Calculated properties

According to transition-state theory on rev-vdW-DF2//r²SCAN+rVV10, tricarbonyl(trimethylenemethane)ruthenium adsorbed on a full inhibitor layer of p-toluidine (bound by toluidine → C7H8N* + ½ H2; 5.6 per nm²), less one molecule per cell, on bare TiN(100) surface (10 Pa gas pressure, 1.78 nm² cell) (remark: not checked against measurements; its electronic state is in doubt; with estimated vibrations) has a log10(equilibrium coverage) of the molecularly adsorbed species at 250 °C, as a fraction of sites and with reactions neglected of -10.4.
At the transition-state theory on r²SCAN+rVV10 level, tetrakis(dimethylamido)hafnium adsorbed on a full inhibitor layer of aniline (bound by aniline → C6H6N* + ½ H2; 3.7 per nm²) on bare Cu(110) (1.08 nm² cell, gas at 10 Pa) (remark: not checked against measurements; with estimated vibrations) shows a log10(equilibrium coverage) of the molecularly adsorbed species at 250 °C, as a fraction of sites and with reactions neglected of -8.5.
At the transition-state theory on optB88-vdW//r²SCAN+rVV10 level, tetrakis(dimethylamido)hafnium adsorbed on a full inhibitor layer of pentanenitrile (bound by BuCN → C5H8N* + ½ H2; 2.5 per nm²), less one molecule per cell, on bare Ru(0001) (1.57 nm² cell, gas at 10 Pa) (remark: not checked against measurements; with estimated vibrations) shows a log10(equilibrium coverage) of the molecularly adsorbed species at 250 °C, as a fraction of sites and with reactions neglected of -0.5.
At the transition-state theory on optB88-vdW//r²SCAN+rVV10 level, bis(ethylcyclopentadienyl)ruthenium adsorbed on W(110), with half a layer of O in threefold hollows (2×1) (1.13 nm² cell, gas at 10 Pa) (remark: not checked against measurements) shows a log10(equilibrium coverage) of the molecularly adsorbed species at 250 °C, as a fraction of sites and with reactions neglected of -3.6.
According to transition-state theory on ωB97M-V//r²SCAN+rVV10, tetrakis(dimethylamido)hafnium adsorbed on a full inhibitor layer of octylphosphonic acid (bound by OctPO3H2 + OH* → PC8H17O3* + H* + H2O; 5.0 per nm²), less one molecule per cell, on amorphous HfO2 with 6.7 OH per nm² (1.19 nm² cell, gas at 10 Pa) (remark: not checked against measurements; one patch of a glass that a learned potential made; the reference layer relaxed to a lower form; with estimated vibrations) has a log10(equilibrium coverage) of the molecularly adsorbed species at 250 °C, as a fraction of sites and with reactions neglected of -8.1.
According to transition-state theory on HSE06-D3(BJ)//r²SCAN+rVV10, tricarbonyl(trimethylenemethane)ruthenium adsorbed on a full inhibitor layer of ethanol (bound by EtOH + OH* → C2H5O* + H2O; 5.7 per nm²), less one molecule per cell, on wurtzite-structure (B4) CoO(0001) with 5.7 bridging OH per nm², standing in for the native oxide of cobalt (10 Pa gas pressure, 1.40 nm² cell) (remark: not checked against measurements; with estimated vibrations) has a log10(equilibrium coverage) of the molecularly adsorbed species at 250 °C, as a fraction of sites and with reactions neglected of -10.5.
According to transition-state theory on HSE06-D3(BJ)//r²SCAN+rVV10, tricarbonyl(trimethylenemethane)ruthenium adsorbed on a full inhibitor layer of 3-hexyne (bound by hexyne + H* → C6H11*; 2.7 per nm²) on amorphous WO3 with an OH density of 4.1 nm⁻², as a model of native W oxide (10 Pa gas pressure, 1.46 nm² cell) (remark: not checked against measurements; one patch of a glass that a learned potential made; with estimated vibrations) has a log10(equilibrium coverage) of the molecularly adsorbed species at 250 °C, as a fraction of sites and with reactions neglected of -7.8.
According to transition-state theory on rev-vdW-DF2//r²SCAN+rVV10, H2 adsorbed on a full inhibitor layer of butyltrihydroxysilane (bound by Si(nBu)(OH)3 → SiC4H11O3* + H*; 2.8 per nm²) on methylated amorphous SiO2 (a model of SiOCH), with 2.8 Si-CH3 and 1.4 OH per nm² (1.45 nm² cell, gas at 10 Pa) (remark: r2SCAN+rVV10 missed its lab check on layers' densities and losses; one patch of a glass that a learned potential made; the slab may have a lower form) has a log10(equilibrium coverage) of the molecularly adsorbed species at 250 °C, as a fraction of sites and with reactions neglected of -7.2.
At the transition-state theory on r²SCAN+rVV10 level, HfCl4 adsorbed on a full inhibitor layer of (dimethylamino)trimethylsilane (bound by SiMe3(NMe2) + H* → SiC3H9* + C2H7N; 2.3 per nm²), less one molecule per cell, on hydroxylated rutile SnO2(110) surface, terminal OH density 4.7 nm⁻² and bridging OH density 4.7 nm⁻² (10 Pa gas pressure, 1.29 nm² cell) (remark: not checked against measurements; sensitive to the slab's thickness; with estimated vibrations) shows a log10(equilibrium coverage) of the molecularly adsorbed species at 250 °C, as a fraction of sites and with reactions neglected of 0.0.
According to transition-state theory on r²SCAN+rVV10, tetrakis(dimethylamido)hafnium adsorbed on a full inhibitor layer of 3-hexyne (bound by hexyne → C6H10*; 0.6 per nm²) on OH-terminated disordered RuO2 layer on Ru(0001) at 3.8 OH/nm², modelling native ruthenium oxide (10 Pa gas pressure, 1.57 nm² cell) (remark: not checked against measurements; one patch of a glass that a learned potential made; with estimated vibrations) has a log10(equilibrium coverage) of the molecularly adsorbed species at 250 °C, as a fraction of sites and with reactions neglected of 0.0.
According to transition-state theory on optB88-vdW//r²SCAN+rVV10, tetrakis(dimethylamido)hafnium adsorbed on a full inhibitor layer of octylphosphonic acid (bound by OctPO3H2 + NH2* → PC8H18O3* + NH3; 4.3 per nm²), less one molecule per cell, on amorphous Si3N4 with 4.3×10¹⁴ cm⁻² NH2 and 4.3×10¹⁴ cm⁻² NH (10 Pa gas pressure, 1.16 nm² cell) (remark: not checked against measurements; one patch of a glass that a learned potential made; the reference layer relaxed to a lower form; the slab has a lower form; with estimated vibrations) has a log10(equilibrium coverage) of the molecularly adsorbed species at 250 °C, as a fraction of sites and with reactions neglected of -7.2.
According to transition-state theory on optB88-vdW//r²SCAN+rVV10, triisobutylaluminium adsorbed on a full inhibitor layer of aniline (bound by aniline → C6H6N* + ½ H2; 2.6 per nm²) on clean Mo(110) surface (10 Pa gas pressure, 1.54 nm² cell) (remark: not checked against measurements; with estimated vibrations) has a log10(equilibrium coverage) of the molecularly adsorbed species at 250 °C, as a fraction of sites and with reactions neglected of -3.6.
According to transition-state theory on r²SCAN+rVV10, tricarbonyl(trimethylenemethane)ruthenium adsorbed on a full inhibitor layer of butylphosphonic acid (bound by BuPO3H2 → PC4H10O3* + ½ H2; 5.4 per nm²) on clean Co(0001) surface (10 Pa gas pressure, 1.47 nm² cell) (remark: not checked against measurements; with estimated vibrations) has a log10(equilibrium coverage) of the molecularly adsorbed species at 250 °C, as a fraction of sites and with reactions neglected of -11.2.
At the transition-state theory on rev-vdW-DF2//r²SCAN+rVV10 level, MoCl5 adsorbed on a full inhibitor layer of benzoic acid (bound by PhCOOH + OH* → C7H5O2* + H2O; 4.5 per nm²) on amorphous Al2O3 film surface with an areal OH density of 7.2/nm² (10 Pa gas pressure, 1.11 nm² cell) (remark: not checked against measurements; one patch of a glass that a learned potential made; the slab has a lower form; with estimated vibrations) shows a log10(equilibrium coverage) of the molecularly adsorbed species at 400 °C, as a fraction of sites and with reactions neglected of -9.9.
At the transition-state theory on r²SCAN+rVV10 level, MoO2Cl2 adsorbed on a full inhibitor layer of ethanol (bound by EtOH + OH* → C2H5O* + H2O; 3.4 per nm²), less one molecule per cell, on amorphous MoO3 with 4.1 OH/nm² (model of the native oxide on Mo) (10 Pa gas pressure, 1.46 nm² cell) (remark: not checked against measurements; one patch of a glass that a learned potential made; with estimated vibrations) shows a log10(equilibrium coverage) of the molecularly adsorbed species at 400 °C, as a fraction of sites and with reactions neglected of -7.7.
At the transition-state theory on r²SCAN+rVV10 level, pyridine adsorbed on clean c-TaN(100), distorted (10 Pa gas pressure, 1.54 nm² cell) (remark: not checked against measurements; a structure isn't fully relaxed; the ideal slab's distortion is peculiar to this cell) shows a log10(equilibrium coverage) of the molecularly adsorbed species at 250 °C, as a fraction of sites and with reactions neglected of 0.0.